First-principles data

Formula; Symmetry; Case; Theory; Remark; Result
Ga₂TeS₂; I4₁md; -; PBEsol; -; "average electronic part of the relative permittivity 6.819; orientationally averaged refractive index in the long-wavelength limit 2.611; birefringence n∥ − n⊥ relative to the optic axis -0.093"
ZnAlSiN3; P21; -; PET-MAD-S 1.6 (machine-learned potential); -; mean atomic volume 10.4 Å^3/atom
In₃P₂Sb; Cm; -; r2SCAN+SOC; -; mean atomic volume 28.7 Å^3/atom
titanium platinum silicide (TiPtSi); F-43m; external pressure of 12 GPa; GLLB-SC; -; calculated E_gap 1.52 eV
scandium silicide (Sc₂Si₃); Fdd2; -; PBEsol; -; mean atomic volume 16.1 Å^3/atom
AgPd3Al3; Imm2; -; PBEsol; -; mean atomic volume 14.9 Å^3/atom
Mn-Pd-Pt compound Mn₄Pd₃Pt; P4/mmm; -; AM05; "not the ground state; doubtful: it includes the strain energy of another functional's geometry"; heat of formation -0.10 eV/atom
magnesium nickel oxide (Mg₃NiO₄); Pm-3m; uniaxially strained by +3% along [110]; HSE06; -; mean atomic volume 9.4 Å^3/atom